{"compound": "[11̄00]-tilt (112̄1) symmetric grain boundary in hexagonal close-packed osmium", "method": "DFT-r2SCAN", "maximum interstitial hole radius (hole center to nearest nucleus) [angstrom]": 1.91}
{"compound": "Σ3 [11̄0] asymmetric tilt CSL boundary joining the (557̄) and (1̄1̄3) planes in diamond-cubic carbon", "method": "DFT-r2SCAN", "remark": "a lower structure may exist; may depend on the cell's size", "maximum interstitial hole radius (hole center to nearest nucleus) [angstrom]": 1.91}
{"compound": "asymmetric 48.9° grain boundary (1 -4 0)/(-10 -2 7) (Σ51) in fcc Cu", "method": "DFT-r2SCAN", "distance from the center of the largest interstitial hole to the nearest nucleus [angstrom]": 1.96}
{"compound": "(530) symmetric tilt boundary between bcc Mo grains with a Σ17 misorientation about [001]", "method": "DFT-r2SCAN", "maximum interstitial hole radius (hole center to nearest nucleus) [angstrom]": 2.00}
{"compound": "fcc Ir Σ11(113)[11̄0] STGB", "method": "DFT-r2SCAN", "maximum interstitial hole radius (hole center to nearest nucleus) [angstrom]": 2.08}
{"compound": "Σ57 (871)[-111] symmetric tilt grain boundary in fcc Al", "method": "DFT-r2SCAN", "remark": "may depend on the cell's size", "maximum interstitial hole radius (hole center to nearest nucleus) [angstrom]": 2.17}